DFT results

NaGaS2 [I-42d] by DFT (r2SCAN) → B0 38 GPa
LaAg4Ga2 [Cmmm], (041) surface plane by DFT (r2SCAN) → surface energy per unit area 0.96 J/m^2
gamma-copper molybdate by HSE06, on the structure from r²SCAN+U → high-frequency dielectric constant 4.39
silicon monoselenide [Cmc2_1] by hybrid DFT (HSE06) → calculated Eg (direct) 1.13 eV, calculated band gap with SOC 1.01 eV
Pd2As [P-62m] by DFT (r2SCAN) → net spin moment 0.00 Bohr magnetons per atom
Hf3Si2 [P4/mbm], (110) surface by r²SCAN+rVV10 → surface energy per unit area 2.65 J/m^2
Rb2SiS3 [C2/m] by strained cells' levels (r²SCAN, without spin-orbit coupling) → DP constant for holes 1.3 eV
indium molybdate [Pbcn] by DFT (r2SCAN) → average volume per atom 18.5 A^3/atom
LiLa(CN2)2 [P2_1/m] by DFT (r2SCAN) → ρ_calc 3.67 g/cm^3, decomposition energy ΔEd (compound minus competing phases) -4 meV atom⁻¹, cohesive energy (E_coh) 5.86 eV/atom
Fe2Zn [P-3m1] by DFT (r2SCAN) → ρ_calc 8.12 g/cm^3, decomposition energy ΔEd (compound minus competing phases) 46 meV atom⁻¹, cohesive energy (E_coh) 3.57 eV/atom, electronic DOS g(EF) 0.53 per eV per atom
ScHf2Sb [I-4] by DFT (r2SCAN) → ρ_calc 9.58 g/cm^3, decomposition energy ΔEd (compound minus competing phases) 76 meV atom⁻¹, electronic DOS g(EF) 0.791 per eV per atom
Zr6Tc5Pt [Immm] by DFT (r2SCAN) → average volume per atom 17.7 A^3/atom
TiWN2 [P4/mmm] by r²SCAN, with independent particles → thin-film extinction coefficient (k) at λ = 365 nm 1.83, Re(ñ) of the film at 365 nm 1.00
CsGaPH [P3m1] by hybrid DFT (HSE06) → calculated Eg (direct) 2.28 eV, calculated band gap with SOC 2.27 eV, ρ_calc 4.21 g/cm^3, decomposition energy ΔEd (compound minus competing phases) 15 meV atom⁻¹
Cu2GaAlO4 [P-3m1] by DFT (r2SCAN) → ρ_calc 5.74 g/cm^3, decomposition energy ΔEd (compound minus competing phases) 11 meV atom⁻¹, cohesive energy (E_coh) 5.07 eV/atom
CsIn3O5 [Pnma], (101) surface by DFT (r2SCAN) → valence band maximum below the vacuum level 4.34 eV
SrZnAsF [P4/nmm] by DFT (r2SCAN) → ρ_calc 5.35 g/cm^3, decomposition energy ΔEd (compound minus competing phases) -18 meV atom⁻¹, cohesive energy (E_coh) 3.87 eV/atom
orthorhombic LaGaO3 [Pnma], (120) surface by DFT (r2SCAN) → surface energy per unit area 1.30 J/m^2
anti-K2NiF4-type Ca4Bi2O by Boltzmann equation in r²SCAN+rVV10 → r2SCAN BTE mode-averaged phonon linewidth normalized by frequency at 300 K 31.23 %
GaAsO4 [C2221] by hybrid DFT (HSE06) → formation energy per atom -1.58 eV/atom [observed: GaAsO4 (P3121): formation enthalpy = -240.6 kcal/mol (298 K)]
Ag2BeSiTe4 [I-4] by HSEsol → calculated band-gap energy 1.71 eV
Li2PdO2 [Immm] by hybrid DFT (HSE06) → calculated band-gap energy 3.25 eV
Mn2RhSn3 [Cmmm] by DFT (r2SCAN) → formation energy per atom -0.24 eV/atom
Y4SiSe3 [I4/mmm] by DFT (r2SCAN) → formation energy per atom -1.83 eV/atom